Computed values

## SnRh<sub>4</sub>Sb(132) surface (space group Cmcm, #63)
RPBE results
adsorption energy of H by RPBE: -0.50 eV
adsorption energy of OH by RPBE: 0.35 eV
adsorption energy of H less that of OH by RPBE: -0.84 eV